formula	functional	remark	reaction enthalpy at 298 K [eV]
the reaction Mo(C6H6)2(g) + 3 (CH3)3CNH2(g) → Mo(s) + 3 CH3CN(g) + 9 C2H4(g)	ωB97M(2) with measured sublimation enthalpies	the same calculation in ωB97M-V missed its lab check	8.41